According to PET-MAD-S 1.6 (machine-learned potential), orthorhombic CdSb₂Sr₂ (Cmc2₁) ([001] axis strained by +1%, remaining dimensions unchanged) (remark: without LO-TO splitting) has a highest Γ-point phonon frequency of 157 cm^-1.
At the r2SCAN level, orthorhombic Co₅Ta (Cmmm) (remark: without LO-TO splitting) shows a highest Γ-point phonon frequency of 281 cm^-1.
At the PBEsol level, monoclinic Ba₃LaO₄ (C2/m) (under biaxial strain of -1.5% in the (001) plane) (remark: without LO-TO splitting) shows a highest Γ-point phonon frequency of 373 cm^-1.
According to PBEsol, trigonal Al₃Cu₄Ir (P3m1) (remark: without LO-TO splitting) has a highest Γ-point phonon frequency of 388 cm^-1.
According to PET-OMat-S (machine-learned potential), tetragonal AuIn₄Pd (P4/mmm) (remark: without LO-TO splitting) has a highest Γ-point phonon frequency of 155 cm^-1.
At the HSE06 level, hexagonal HfNiP (P6̄m2) (remark: without LO-TO splitting) shows a highest Γ-point phonon frequency of 439 cm^-1.
According to PBEsol, tetragonal Fe2B (I4/mcm) (at 16 GPa) (remark: without LO-TO splitting) has a highest Γ-point phonon frequency of 634 cm^-1.
According to r2SCAN+D3(BJ), monoclinic P₂Se (P2₁/m) (under biaxial strain of +1.5% in the (001) plane) (remark: without LO-TO splitting) has a highest Γ-point phonon frequency of 454 cm^-1.
According to PBEsol, tetragonal Al₂AsCuS₂ (I4̄m2) (in the CuGa₂AsS₂ lattice) (remark: without LO-TO splitting) has a highest Γ-point phonon frequency of 443 cm^-1.
According to PBEsol, cubic AuBiCa₂ (Fm3̄m) (under biaxial strain of -0.75% in the (001) plane) (remark: without LO-TO splitting) has a highest Γ-point phonon frequency of 179 cm^-1.
According to PET-OMat-S (machine-learned potential), cubic Fe₂Rh (Fd3̄m) (remark: without LO-TO splitting) has a highest Γ-point phonon frequency of 370 cm^-1.
At the LDA level, ZnBr2 (P-3m1) (remark: without LO-TO splitting) shows a highest Γ-point phonon frequency of 200 cm^-1.
At the HSE06 level, YPdMgGe2 (I-4m2) (remark: without LO-TO splitting) shows a highest Γ-point phonon frequency of 311 cm^-1.
According to PBEsol, cubic CuNi₄Ti (F4̄3m) (remark: without LO-TO splitting) has a highest Γ-point phonon frequency of 455 cm^-1.
At the PBEsol level, trigonal In₂SSnTe₂ (P3m1) (remark: without LO-TO splitting) shows a highest Γ-point phonon frequency of 161 cm^-1.
At the PBEsol level, trigonal CaLaPt₂Zn₂ (P3̄m1) (in the SrLaPt₂Zn₂ lattice) (remark: without LO-TO splitting) shows a highest Γ-point phonon frequency of 191 cm^-1.